PBE predicts that K2Pb3P in R-3m (remark: doubtful: the cell and its end members may not have kept one structure) has a ΔE$_{mix}$ vs. Fd-3m KPb$_{2}$ and Fd-3m KP$_{2}$ of -26.00 meV/atom.